Simulation summary

HSE06 on r²SCAN geometries gives an O atom (bonded to 1 In and 3 Zn; to 2 In and 2 Zn without the defect; 3.30 Å from the defect) at an O vacancy holding one H (charge -1; as H on metal; the missing O was bonded to 2 In, 1 Ga and 1 Zn; nearest metals In at 1.8 Å, In at 1.9 Å, In at 2.7 Å, In at 3.3 Å and Ga at 3.6 Å) in amorphous InGaZnO_x (In/Ga/Zn molar ratio 5/1/3) (remark: such values missed their lab check; a learned potential made the glass; it may ionize in a larger cell; metals trap two of the electrons, and in HSE06 such forms are almost never as stable as charge +1) a nuclear quadrupole coupling constant C_Q of ¹⁷O of -2.22 MHz.

PBE0-D3(BJ)//ωB97X-D3(BJ) predicts that dissociative electron attachment to gas-phase InH(NH2)2 forming NH2⁻ and InH(NH2) (remark: not checked against measurements) has an Eth (thermochemical, 0 K) of 2.50 eV.